{"formula": "Ni3Co3Ru", "sg": "R3m", "case": "(0001) biaxial strain, ε = +0.75%", "xc": "PET-OMat-S (machine-learned potential)", "cell volume per atom [Å³ per atom]": 12}
{"formula": "MoBaSe3", "sg": "P63/mmc", "xc": "DFT (r2SCAN)", "cell volume per atom [Å³ per atom]": 26}
{"formula": "LuKTe2", "sg": "R-3m", "xc": "DFT (PBEsol)", "static dielectric constant": 13}
{"formula": "CaRb2Br4", "sg": "I4/mmm", "xc": "PET-OMat-S (machine-learned potential)", "B_0 [GPa]": 15}